We ran r²SCAN on MgAgSb in F-43m and found that its D(E) averaged from about 0.2 eV below to about 0.2 eV above EF is 0.125 states/eV per atom. When hexagonal PdTe (-1.2% uniaxial strain along [0001]) is calculated with PBE+SOC, the D(E) averaged from about 0.2 eV below to about 0.2 eV above EF is 0.502 states/eV per atom and the average band velocity magnitude at EF is 5.611 10⁵ m/s. When AlMg in Fd-3m is calculated with LDA, the D(E) averaged from about 0.2 eV below to about 0.2 eV above EF is 0.411 states/eV per atom and the average band velocity magnitude at EF is 10.23 10⁵ m/s. We ran r²SCAN on AuGaPAs in P3m1 (on the lattice of InGaPAs) and found that its D(E) averaged from about 0.2 eV below to about 0.2 eV above EF is 0.773 states/eV per atom and its average band velocity magnitude at EF is 4.062 10⁵ m/s.